We ran rev-vdW-DF2 on the band of the scissor of NH2 bonded to Mo and Si (one mode per cell) at the reacting site after the step Mo(CO)6 → Mo(CO)5* + CO on (0001)-oriented β-Si3N4 with 6.0 NH2 and 6.0 NH surface species per nm² (slab model with a cell area of 1.5 nm²) (remark: not checked against measurements; the product may have lower forms) and found that its IR intensity per cell with the field normal to the surface is 0.9 km/mol.

When the band of the umbrella of GeH3 bonded to Si (one mode per cell) at the reacting site after the step GeH4(g) → GeH3* + H* (at two bonded surface atoms (bare Si and bare Si)) on Si(110) with adsorbed H covering the rest of the surface (slab model with a cell area of 1.3 nm²) is calculated with r²SCAN+rVV10 (remark: not checked against measurements; this method's intensities are noisy on Si and Ge, and weak ones by twofold or more; the product may have lower forms), the IR intensity per cell with the field normal to the surface is 80 km/mol.

We ran rev-vdW-DF2 on the band of the symmetric N-C stretch of CH3 bonded to N (mixed with the rock of CH3 bonded to N; one mode per cell) at the reacting site after the step O-H* + O-Hf(C5H5)(NMe2)2* → (O)2Hf(C5H5)(NMe2)* + HNMe2 (earlier: HfCp(NMe2)3 binds at O-H and loses NMe2 as HNMe2) on amorphous SiO2 with 4.1 OH per nm² (1.5 nm² cell) (remark: not checked against measurements; one small patch, and a learned potential made the glass; the product may have lower forms) and found that its IR intensity per cell with the field normal to the surface is 31 km/mol.

When the band of the rock of SiH3 bonded to Si (mixed with the motion of the slab's own bonds; 4 modes per cell) at the reacting site after the step Si2H6(g) → SiH3* + SiH3* (at the two atoms of one dimer (bare Si and bare Si)) on otherwise H-covered Si0.25Ge0.75(001)-2×1 (2.5 nm² cell) is calculated with PBEsol (remark: not checked against measurements; the product may have lower forms; rough, from few k-points), the IR intensity per cell summed over both in-plane directions is 80 km/mol.

We ran PBEsol on the band of the antisymmetric Hf-F stretch of F bonded to two Hf (mixed with the skeletal bend at Hf bonded to five F and O; one mode per cell) on amorphous HfO2 with 6.7 × 10¹⁴ F atoms/cm² (slab model with a cell area of 1.2 nm²) (remark: not checked against measurements; one small patch, and a learned potential made the glass; rough, from few k-points) and found that its IR intensity per cell summed over both in-plane directions is 8.0 km/mol.

We ran PBEsol on the band of the rock of CH3 bonded to Si (the highest in wavenumber of 3 such; 3 modes per cell) at the reacting site after the step Si-H* + SiMe3(NMe2) → Si-SiMe3* + HNMe2 on (0001) face of 4H-SiC with each surface silicon capped by a single hydrogen atom (slab model with a cell area of 1.0 nm²) (remark: not checked against measurements; the product may have lower forms) and found that its IR intensity per cell with the field normal to the surface is 44 km/mol.

We ran rev-vdW-DF2 on the band of the O-H stretch of hydrogen-bonded OH bonded to two Al (2 modes per cell) at the reacting site before the step O-H* + MoCl5 → O-MoCl4* + HCl on hydroxylated α-Al2O3(0001) with a bridging OH density of 15.3 nm⁻² (slab model with a cell area of 1.4 nm²) (remark: not checked against measurements) and found that its IR intensity per cell with the field normal to the surface is 0.4 km/mol.

When the band of the symmetric Ge-H stretch of GeH3 bonded to Ge (one mode per cell) at the reacting site before the step GeH3* → GeH* + H2(g) (at two bonded surface atoms (Ge-GeH3 and Ge-H)) on Ge(110) with adsorbed H covering the rest of the surface (slab model with a cell area of 1.4 nm²) is calculated with PBEsol (remark: not checked against measurements), the IR intensity per cell with the field normal to the surface is 39 km/mol.

When the band of the Hf-Cl stretch of Cl bonded to Hf (one mode per cell) at the reacting site after the step HfCl4 → HfCl3* + Cl* on clean Ru(0001) surface (slab model with a cell area of 1.0 nm²) is calculated with r²SCAN+rVV10 (remark: not checked against measurements; the product may have lower forms), the IR intensity per cell with the field normal to the surface is 25 km/mol.